DFT results

[PBEsol on r2SCAN geometries] HfC (Fm-3m), Al solute, chemical potentials bounded by the elemental phases or spontaneous vacancy formation, competing compounds not considered (remark: not checked against measurements): Hf-rich equilibrium activation enthalpy of interstitial diffusion, with its most stable site as the zero of energy = 5.32 eV, C-rich equilibrium activation enthalpy of interstitial diffusion, with its most stable site as the zero of energy = 6.54 eV